Simulation summary

| crystal | space group | method | reflectance at 450 nm [%] | reflectance at 550 nm [%] | reflectance at 633 nm [%] | reflectance at 650 nm [%] |
|---|---|---|---|---|---|---|
| β-Cu₃Sb | - | r²SCAN | 69 | 69 | 67 | 65 |
| ScMgCu2 | P4/mmm | r²SCAN | 43 | 60 | 60 | 59 |
| AlGa₂Mg₆ | C2/m | r²SCAN | 86 | 84 | 84 | 85 |
| Bi₃Rh₂Mg₈ | Cmmm | r²SCAN | 50 | 56 | 57 | 57 |
| YCuBN | P4/nmm | r²SCAN | 23 | 38 | 57 | 60 |
| Rh₃B₂ | R3̄c | r²SCAN | 35 | 52 | 60 | 60 |
| La2Rh2Sb | Immm | r²SCAN | 45 | 49 | 46 | 46 |
| Zr6Rh5Pt | Immm | r²SCAN | 36 | 42 | 54 | 57 |
| AuCu₂Si | Pnma | r²SCAN | 54 | 54 | 54 | 54 |
| CuBi2 | C2/m | r2SCAN+rVV10 | 68 | 69 | 68 | 69 |
| SnPd₄Y₃ | Pm | r²SCAN | 43 | 50 | 55 | 55 |
| AlThLiSi₂ | I4̄m2 | r²SCAN | 50 | 57 | 66 | 66 |
| Ni₃Mg₂Ge | R3̄m | r²SCAN | 49 | 55 | 62 | 63 |
| InZrHf₂C | P4/mmm | r²SCAN | 58 | 47 | 42 | 42 |
| Ga₇Ni₁₆Sc₆ | Fm3̄m | r²SCAN | 49 | 56 | 61 | 61 |
| Zr₄C₂S | R3̄m | r²SCAN | 37 | 37 | 46 | 48 |
| PtSr₂As₃ | Fmmm | r2SCAN+rVV10 | 45 | 42 | 38 | 37 |
| PdTiB | Cmcm | r²SCAN | 50 | 54 | 55 | 55 |
| AlZn₄Ni₅ | P4/mmm | r²SCAN | 40 | 55 | 62 | 63 |
| Zn₈MgSr₃ | R3m | r²SCAN | 73 | 73 | 75 | 74 |
| Y3S4 | C2/m | r²SCAN | 14 | 9 | 8 | 7 |
| SiBiP | P3m1 | r2SCAN+rVV10 | 41 | 37 | 26 | 27 |
| IrV₂Ti₂ | I4/mmm | r²SCAN | 52 | 56 | 58 | 58 |
| AlAu₃Sr₂ | Fmmm | r²SCAN | 58 | 58 | 57 | 58 |
| BaYRh4 | F-43m | r²SCAN | 50 | 55 | 68 | 68 |
| Zr5Al | Cm | r²SCAN | 56 | 57 | 59 | 59 |
| In₂ZnAu₄Ca | R3̄m | r²SCAN | 76 | 71 | 69 | 70 |
| RhRuScSb | F4̄3m | r²SCAN | 46 | 48 | 49 | 49 |
| AgIr₂Y₄ | R3̄m | r²SCAN | 41 | 43 | 54 | 54 |
| Ti2NbTe | P4/mmm | r²SCAN | 48 | 53 | 51 | 53 |
| AlRuTi₂ | P4/mmm | r²SCAN | 53 | 54 | 55 | 55 |
| Hf2ZrTi3N6 | C2/m | r²SCAN | 44 | 77 | 86 | 87 |